First-principles data

Cl3IIn4, nanosheet
functional: GGA-PBE
remark: doubtful: the cell and its end members may not have kept one structure
E_mix (reference: InI and InCl sheets of the same type): 28.44 meV atom⁻¹